{"formula": "reaction Mo((CH3)3CN)2Cl2(g) + 2/3 NH3(g) → Mo(s) + 2 CH3C(CH2)CH3(g) + H2(g) + 4/3 N2(g) + 2 HCl(g)", "xc": "RPBE//rev-vdW-DF2", "remark": "this method missed its lab check, putting depositions too far uphill", "electronic contribution to the reaction energy [eV]": 2.66, "Gibbs free energy change at 200 °C for gaseous reactants and products each at 1 bar [eV]": -1.17, "Gibbs free energy change at 300 °C for gaseous reactants and products each at 1 bar [eV]": -1.84, "Gibbs free energy change at 400 °C for gaseous reactants and products each at 1 bar [eV]": -2.51}
{"formula": "reaction Ru(cymene)(tmm)(g) + 2 CH3OH(g) → Ru(s) + 7 C2H4(g) + 2 CO(g)", "case": "cymene: p-cymene, tmm: trimethylenemethane", "xc": "r2SCAN+rVV10//rev-vdW-DF2", "remark": "this method missed its lab check, putting depositions too far uphill", "electronic contribution to the reaction energy [eV]": 5.82, "Gibbs free energy change at 200 °C for gaseous reactants and products each at 1 bar [eV]": 0.53, "Gibbs free energy change at 300 °C for gaseous reactants and products each at 1 bar [eV]": -0.45, "Gibbs free energy change at 400 °C for gaseous reactants and products each at 1 bar [eV]": -1.41}
{"formula": "reaction RhF6(g) + 2 NH3(g) → Rh(s) + N2(g) + 6 HF(g)", "xc": "RPBE//rev-vdW-DF2", "remark": "this method missed its lab check, putting depositions too far uphill", "electronic contribution to the reaction energy [eV]": -5.74, "Gibbs free energy change at 200 °C for gaseous reactants and products each at 1 bar [eV]": -8.65, "Gibbs free energy change at 300 °C for gaseous reactants and products each at 1 bar [eV]": -9.20, "Gibbs free energy change at 400 °C for gaseous reactants and products each at 1 bar [eV]": -9.76}